Simulation summary

Crystal & Symmetry & System & Theory & Remark & Result \\
\hline
amorphous SiO2 with 4.1 OH per nm² & - & reaction OH* + BuPO3H2 → O2P(OH)Bu* + H2O (BuPO3H2 = butylphosphonic acid), 1.45 nm² cell, gas at 10 Pa & transition-state theory on HSE06-D3(BJ)//r2SCAN+rVV10 & r2SCAN+rVV10 missed its lab check on sticking probabilities; one patch of a glass that a learned potential made; the slab has a lower form & Arrhenius activation energy of the surface reaction starting from the adsorbed state at 250 °C 1.06 eV; log10 of the rate constant from the adsorbed state in s⁻¹ at 250 °C 1.9; log10(k_−1/s⁻¹) for the reverse step at 250 °C 4.0; log10 of the reaction probability per impingement at T = 250 °C -3.2 \\
hydroxylated monoclinic HfO2(-111), with 2.3 terminal OH and 2.3 bridging OH per nm² & - & band of the bend of OH bonded to Hf (one mode per cell) at the reacting site before the step O-H* + HfBr4 → O-HfBr3* + HBr, 1.3 nm² cell & PBEsol & not checked against measurements & IR intensity per cell with the field normal to the surface 19 km/mol \\
the aqueous cleavage of the Ge-Ge bond of Ge(GeH3)(OH)2-GeH3 (a cluster model of germanium) by OH⁻ with N(CH3)4⁺ & - & 3 further explicit waters, etchant at 1 mol/L, its parts already together, associative path & PBE0-D3(BJ)/SMD//B3LYP-D4 & this method missed its lab check; the change with temperature is unreliable; ωB97M-V's barriers for Ge and SiGe are far above those from measured etch rates & per-bond log10 TST rate (rate in s⁻¹) for 1 M preassociated etchant at T = 80 °C 2.2 \\
dissociation of adsorbed CH$_{3}$NH$_{2}$ into adsorbed CH$_{3}$ and NH$_{2}$ on the Al-terminated Al$_{3}$Ti(110) surface & - & - & harmonic transition-state theory on RPBE//rev-vdW-DF2 & - & log10(k$_{f}$/s⁻¹) at 200 °C -4.4; log10(k$_{f}$/s⁻¹) at 300 °C -1.1; log10(k$_{f}$/s⁻¹) at 400 °C 1.2; common logarithm of the rate constant of the back reaction in s⁻¹ per site, at 300 °C and unit coverages -7.3; log10 of the fraction of gas-phase collisions with the surface that lead to reaction at 300 °C -13.2 \\
baddeleyite-type (P21/c) ZrO$_{2}$ with Ge substituting 6.25% of the cations and uncompensated vacancies on 1.56% of the O sites & - & zero stress, one Zr$_{30}$Ge$_{2}$O$_{63}$ special quasirandom structure (SQS) & HSE06 on r2SCAN+rVV10 geometries & not checked against measurements & calculated energy gap (counting any defect levels) 3.5 eV \\
clean (0001) surface of ruthenium & - & Cl atom (in C10H10ClHf; bonded to Hf, and to Ru of the surface) of reacted HfCp2Cl2 (split into C10H10ClHf (on Ru) and Cl (on Ru)), surface coverage 0.99 nm⁻² & RPBE ΔSCF on r2SCAN+rVV10 geometries & not checked against measurements; other products may be lower & core-level Cl 2p3/2 binding-energy shift (relative to Cl bonded to Hf in gaseous HfCp2Cl2, after adding the adsorbate-free surface's work function) -0.27 eV \\
a-In-Zn-O (cation ratio In:Zn = 1:2) & - & In atom (bonded to 5 O; 2.23 Å from the defect) at an O vacancy (charge +2; the missing O was bonded to 2 In and 2 Zn; nearest metals In at 2.2 Å, Zn at 2.3 Å, Zn at 2.4 Å, In at 2.6 Å and Zn at 3.4 Å) & r2SCAN & such values missed their lab check, which had only other elements; a learned potential made the glass; includes a lasting rearrangement of the glass & ¹¹⁵In quadrupolar coupling constant C_Q -186 MHz; electric-field-gradient (EFG) asymmetry η 0.81 \\
Ni at the Ru(0001)/TiN(111) coincidence interface with Ti-terminated TiN & - & energetically preferred site, 1.01 nm² of interface per solute atom, 16:13 surface cells matched at 13.9°, mismatch strain of 0.3% and 0.3% taken up by TiN & r2SCAN & an idealized interface, with no sites tried inside the TiN & nearest Ti neighbour distance from the Ni solute 2.38 Å; nearest Ru neighbour distance from the Ni solute 2.53 Å; Bader charge of the Ni solute -0.27 e; μ$_{Hirshfeld}$(Ni solute) 0.00 Bohr magnetons; Voronoi atomic volume of segregated Ni 13.4 Å3 \\
Hf & #194 & nitrogen diffusing interstitially, near-isotropic diffusion, value for the slowest direction & RPBE + harmonic transition-state theory on rescaled r2SCAN geometries and vibrations & the same calculation in r2SCAN missed its lab check on diffusivities & common logarithm of the diffusion constant in m² s⁻¹ at 100 °C -39.7; common logarithm of the diffusion constant in m² s⁻¹ at 400 °C -24.7; common logarithm of the diffusion constant in m² s⁻¹ at 800 °C -17.7; effective activation energy of diffusivity, −k$_{B}$ d(ln D)/d(1/T), at 400 °C 2.49 eV; log₁₀[D₀/(m² s⁻¹)] at 400 °C -6.1 \\
CuCl$_{2}$(001) & - & reaction Cu* + Cl* + CH3OH(g) → Cu(OCH3)* + HCl(g) at a top Cu atom (originally bonded to 4 Cl), 1.67 nm² surface cell & r2SCAN+rVV10 & not checked against measurements; a lower magnetic state may exist & ligand uptake energy (negative = exothermic) 0.27 eV \\
(2×1) oxygen-covered Mo(110) surface (½ ML in threefold sites) & - & reaction aniline → C6H6N* + H* (by C-H scission, on the surface's metal atoms), 1.12 nm² supercell & rev-vdW-DF2//r2SCAN+rVV10 & r2SCAN+rVV10 missed its lab check on barriers & reaction barrier from the adsorbed state 1.18 eV; apparent barrier (transition state vs. separated reactants) -0.04 eV \\
Zr & #194 & oxygen diffusing interstitially, near-isotropic diffusion, value for the slowest direction & r2SCAN+rVV10 + harmonic transition-state theory on rescaled r2SCAN geometries and vibrations & the same calculation in r2SCAN missed its lab check on diffusivities & common logarithm of the diffusion constant in m² s⁻¹ at 100 °C -34.4; common logarithm of the diffusion constant in m² s⁻¹ at 400 °C -21.8; common logarithm of the diffusion constant in m² s⁻¹ at 800 °C -16.0; effective activation energy of diffusivity, −k$_{B}$ d(ln D)/d(1/T), at 400 °C 2.09 eV; log₁₀[D₀/(m² s⁻¹)] at 400 °C -6.1 \\
gas-phase dissociative ionization e⁻ + TiF4(py) → TiF3(py) + F⁺ + 2 e⁻ & - & py: pyridine & PBE0-D3(BJ)//ωB97X-D3(BJ) & not checked against measurements & thermochemical onset at 0 K 22.62 eV \\
Ir(CH2CHCHCH2)Cp/H$_{2}$ thermal ALD process for Ir on Ir(211) & - & doses: 10 Pa for 2 s then 100 Pa for 10 s, with 5 s purges & a mean-field microkinetic model on rev-vdW-DF2 (worse than guessing on published processes) & this model missed its lab check; every site acts as a step edge in the model; the precursor already loosens a ligand as it lands; the model has no sink for the precursor's carbon, so any that stays limits growth; by-products leave only because the model's crowding weakens their binding; self-limited growth & net number of Ir atoms deposited per unit area per cycle at 100 °C 1.4 atoms/nm²; net number of Ir atoms deposited per unit area per cycle at 200 °C 6.8 atoms/nm²; net number of Ir atoms deposited per unit area per cycle at 300 °C 15 atoms/nm²; net number of Ir atoms deposited per unit area per cycle at 400 °C 6.3 atoms/nm² \\
a-Ga-Zn-O (cation ratio Ga:Zn = 2:1) & - & Ga atom (bonded to 4 O; 3.40 Å from the defect) (the lower in coupling of 2 such) at an O vacancy holding two H (charge 0; as two H on metals; the missing O was bonded to 3 Ga; nearest metals Ga at 1.9 Å, Ga at 2.0 Å, Ga at 2.4 Å, Ga at 3.3 Å and Ga at 3.4 Å) & LAK on r2SCAN geometries & such values missed their lab check; a learned potential made the glass; the sign means little, as η is near 1 & C_Q(⁷¹Ga) 8.4 MHz \\
NH$_{3}$ on the Ge(100)-(2×1):Cl surface, one Cl on every dimer atom & - & molecular adsorption, coverage 0.78 nm⁻² & r2SCAN+rVV10 & - & surface distortion energy 0.30 eV; adsorbate preparation energy 0.00 eV; interaction term of the adsorption energy, with adsorbate and surface in their deformed geometries -0.76 eV; ΔE$_{c}$,nl on adsorption (nonlocal dispersion term) -0.19 eV; change in zero-point energy upon adsorption 0.10 eV; maximum adsorbate vibrational wavenumber (harmonic approximation) 3523 cm^-1 \\
bare W(110) & - & surface W atom (bonded to 10 W, and to C and O of the adsorbate; 0.1 Å above the adsorbate-free surface's top heavy atom; one of 2 alike) beside the adsorbed product of the step CoCp(CO)2 → Co(C5H5)(CO)* + CO*, coverage 0.88 per nm² & RPBE ΔSCF on r2SCAN+rVV10 geometries & its lab check passed, but had no case like this; the product may have lower forms & W 4f7/2 binding energy (referenced to the Fermi level, calibrated to one measured line) 31.38 eV; W 4f7/2 core-level shift with respect to the substrate line -0.02 eV \\
the gas-phase dissociative electron attachment e⁻ + InCl2(dmp) → InCl2 + dmp⁻ & - & dmp: 3-dimethylaminopropyl & ωB97M-V//ωB97X-D3(BJ) & not checked against measurements & thermochemical onset at 0 K 3.55 eV \\
bare α-Al2O3(0001) & - & surface O atom (bonded to 5 Al; 2.1 Å below the adsorbate-free surface's top heavy atom; one of 3 alike) beside the adsorbed product of the step SiMe2(NMe2)2 → SiMe2(NMe2)* + NMe2*, coverage 0.73 per nm² & r2SCAN ΔSCF on r2SCAN+rVV10 geometries & its lab check passed, but had no case like this; the product may have lower forms & O 1s binding energy (referenced to the vacuum level of the adsorbate-free surface, calibrated to one measured line) 535.88 eV; O 1s core-level shift with respect to the substrate line 0.54 eV; O 1s initial-state shift vs. the substrate line 0.61 eV; O 1s final-state shift vs. the substrate line -0.07 eV \\
C & #227 & substitutional oxygen impurity (O$_\text{C}$), -2 charge state, 1 × 10²⁰ defects per cm³, excluding phonon scattering by free carriers & PBEsol (partly with r2SCAN force constants) + T-matrix and Boltzmann transport & the same calculation in r2SCAN missed its lab check on dopants that give free carriers; from a small supercell, whose images affect the defect strongly & lattice thermal conductivity κ$_{L}$ at 300 K in the mass-only approximation for defect scattering 1990 W m⁻¹ K⁻¹; κ$_{L}$ (300 K, defect IFC perturbation only) 706 W m⁻¹ K⁻¹ \\
amorphous In$_{2}$O$_{3}$ & - & O atom (bonded to 4 In; 3.41 Å from the defect) at interstitial H (charge -1; as a hydroxyl; nearest metals In at 2.6 Å, In at 2.7 Å, In at 2.7 Å, In at 3.2 Å and In at 3.2 Å) & LAK on r2SCAN geometries & such values missed their lab check; a learned potential made the glass; it may ionize in a larger cell; metals trap two of the electrons, and in HSE06 such forms are almost never as stable as charge +1; includes a lasting rearrangement of the glass; the sign means little, as η is near 1 & NQCC C_Q for ¹⁷O -1.72 MHz \\
gaseous MoO2(NMe2) & - & name: (dimethylamido)dioxomolybdenum & binary-encounter-Bethe (BEB) theory on Hartree-Fock orbitals with an ωB97M-V threshold & not checked against measurements; Hartree-Fock's electronic state may differ from DFT's & electron collisional ionisation rate coefficient in a Maxwellian plasma with kT_e = 2 eV 2.6e-16 m³/s; electron collisional ionisation rate coefficient in a Maxwellian plasma with kT_e = 3 eV 2e-15 m³/s; electron collisional ionisation rate coefficient in a Maxwellian plasma with kT_e = 5 eV 1.4e-14 m³/s; electron collisional ionisation rate coefficient in a Maxwellian plasma with kT_e = 10 eV 8e-14 m³/s \\
one Pt atom on free-standing monolayer 1T-SnS2 with one S vacancy in the upper face & - & at the transition state for passing through & r2SCAN+rVV10 & - & Δz from the sheet mid-plane (positive upward) 0.49 Å; Pt Bader charge -0.58 e; m$_{Hirshfeld}$(Pt) 0.00 Bohr magnetons; total magnetic moment 0 Bohr magnetons; closest Pt–Sn distance 2.48 Å; structural deformation energy of the sheet 0.81 eV \\
decomposition of adsorbed Al(acac)(CH$_{3}$)$_{2}$ to adsorbed Al(CH$_{3}$)$_{2}$ and an adsorbed acetylacetonate ligand on the Al/Co-terminated (110) surface of CoAl & - & acac: acetylacetonate & harmonic transition-state theory on r2SCAN+rVV10//rev-vdW-DF2 & the same calculation in rev-vdW-DF2 missed its lab check on barriers; the program warned about an electronic state; only an estimate, as no saddle converged; the slab's lower magnetic state isn't used & log10(k$_{f}$/s⁻¹) at 200 °C 3.3; log10(k$_{f}$/s⁻¹) at 300 °C 5.2; log10(k$_{f}$/s⁻¹) at 400 °C 6.5; common logarithm of the rate constant of the back reaction in s⁻¹ per site, at 300 °C and unit coverages 10.1; log10 of the fraction of gas-phase collisions with the surface that lead to reaction at 300 °C 0.0 \\
isolated aluminum adatom on the (111) surface of copper subjected to 1.5% tensile biaxial strain & - & - & transition-state theory on PBEsol with r2SCAN+rVV10's prefactor & not checked against measurements; only a scale, as the barrier is under 3 kT & hopping rate per path in the easiest direction at 25 °C 4.2e+11 s⁻¹; hopping rate per path in the easiest direction at 100 °C 6.1e+11 s⁻¹; hopping rate per path in the easiest direction at 250 °C 9.2e+11 s⁻¹; hopping rate per path in the easiest direction at 400 °C 1.2e+12 s⁻¹ \\
4H-SiC & P63mc & Hf on Si's site, on the 2a site with 4 C neighbours at a mean 1.88 Å & DD-RSH-CAM & - & shortest Hf–C bond length, q = 0 2.10 Å; displacement of Hf from the lattice site in charge state 0 0.06 Å \\
MnO$_{3}$⁻ formation by electron attachment to gas-phase MnO$_{3}$Cl with loss of a neutral chlorine atom & - & - & B2GP-PLYP-D3(BJ)//ωB97X-D3(BJ) & not checked against measurements; the double hybrid and the other functionals disagree & thermochemical onset at 0 K 1.00 eV \\
gaseous GeBrI2 & - & name: bromodiiodogermyl radical & B2GP-PLYP-D3(BJ)//ωB97X-D3(BJ) & not checked against measurements; probably a little low, as the bonds to iodine come out too short & vertical electron affinity 2.92 eV; VDE of the anion 4.04 eV \\
B-Ta2O5 & C2/c & Ba on Ta's site & r2SCAN & this charge state isn't settled & shortest Ba–O bond length, q = +1 2.48 Å; displacement of Ba from the lattice site in charge state +1 0.96 Å; shortest Ba–O bond length, q = 0 2.43 Å; displacement of Ba from the lattice site in charge state 0 1.05 Å; shortest Ba–O bond length, q = -3 2.41 Å; displacement of Ba from the lattice site in charge state -3 0.52 Å \\
Ta-for-Al substitution at the (10$\bar{1}$0) 180° domain wall of wurtzite-structure AlN & - & IDB* zigzag inversion boundary, net charge +2 on the defect, defect density on the wall 1 per 185 Å², wall moving as a whole flat front & PBEsol on r2SCAN+rVV10 geometries & not checked against measurements; uncorrected for its images' field, which can attract the wall & domain-wall step barrier through the defect, easier direction 4.763 eV; barrier to the wall stepping through the defect in the less favorable direction 4.925 eV; overall energy barrier for the domain wall to pass the defect, easier direction 5.709 eV; overall activation energy for the domain wall to cross the defect, harder direction 5.709 eV \\
reaction RhCp(CO)2* → Rh(cyclo[CCHCHCHCH])(CO)2* + H* on Rh(111) precovered with 12.7 H per nm² & - & surface cell area 1.57 nm² & harmonic transition-state theory on optB88-vdW//rev-vdW-DF2 & the same calculation in rev-vdW-DF2 missed its lab check on clean surfaces' barriers; may be too fast, as any rise to the separated fragments isn't counted & log10(k$_{f}$/s⁻¹) at 200 °C 0.3; log10(k$_{f}$/s⁻¹) at 300 °C 2.5; log10(k$_{f}$/s⁻¹) at 400 °C 4.1; log10 of the reactive sticking probability at 300 °C, assuming no blocking by the layer 0.0 \\
a-In–Ga–Zn–O with cation ratio In:Ga:Zn = 1:3:6 & - & O atom (bonded to 1 In, 2 Ga and 1 Zn; 2.91 Å from the defect) at an O vacancy (charge +2; the missing O was bonded to 1 In and 2 Zn; nearest metals In at 2.1 Å, Zn at 2.3 Å, Zn at 3.0 Å, Ga at 3.3 Å and Zn at 3.4 Å) & HSE06 on r2SCAN geometries & such values missed their lab check; a learned potential made the glass & NQCC C_Q for ¹⁷O 2.17 MHz \\